Calculated properties

According to PET-OMAD-S (machine-learned potential), the Ti-Nb-Ir compound Ti5Nb4Ir (space group P4/mmm) has an elastic constant C11 of 149.4 GPa, an elastic constant C12 of 158.2 GPa, an elastic constant C13 of 107.0 GPa, an elastic constant C33 of 161.1 GPa and an elastic constant C44 of 18.45 GPa.
At the r²SCAN level, Sc2CrNi9 (space group P4/mmm) (+1% uniaxial strain along [001]) shows a computed band gap of 0.0 eV.
According to GGA-PBEsol, Gd2CuPtAl8Ge4 (space group C2/m) has a net moment of 0.9 μB per atom.
At the HSE level, Ga2Al2NAs3 (space group P-4m2) shows a computed band gap of 1.2 eV.
At the r²SCAN level, the Ta-Rh compound TaRh5 (space group Cmmm) (+0.5% biaxial strain parallel to (010)) shows a computed band gap of 0.0 eV.
At the HSE level, RbTe (rubidium telluride) (space group P-62m) (P = 0.5 GPa) shows a mean electron mass of 0.24 electron masses.
At the GGA-PBEsol level, Ga6As3P2Sb (space group Cm) (+3% uniaxial strain along [001], other dimensions held) shows a reflectance at 589 nm of 44.33 %, a refractive index at 589 nm of 4.323, an extinction coefficient at 589 nm of 1.651, a refractive index at 193 nm of 0.973 and an extinction coefficient at 193 nm of 2.446.
According to HSE06+D3(BJ), HfTiS3Se (space group Pm) (same cell size and shape as HfZrS3Se) has a computed smallest direct gap of 1.058 eV.